Crystal, Symmetry, Functional, Heat of formation [eV atom⁻¹]
CsRbCuF4, Cmcm, r2SCAN+U, -2.55
C15H14O2S, P-1, r2SCAN+rVV10, -0.13
AgBi2F8, C2/m, r2SCAN, -2.21
MgMnNi2, P4/mmm, r2SCAN, -0.20
NaGaPaCl6, P-31c, r2SCAN+rVV10, -1.91
MgIn2, Cmcm, r2SCAN, -0.06
Ca3Au2Al9, Immm, r2SCAN, -0.41
K3Cr(PO4)2, C2/m, r2SCAN+U, -2.53
LaMgGaGe2, P3m1, r2SCAN, -0.59
Rb2KAg3As2, R-3m, r2SCAN+rVV10, -0.40
Ba2Mg2Bi2Sb, C2/m, r2SCAN+rVV10, -0.83
CrNiRh2, P4/mmm, r2SCAN, -0.09